Within HSE12s, FeRuPt4Ni4 [P4mm] is found to have a net magnetization of 1.21 μB/atom. InFeRh4Al2 [P4/mmm] was studied in r²SCAN+SOC (remark: not the ground state), where its net magnetization equals 0.56 μB/atom.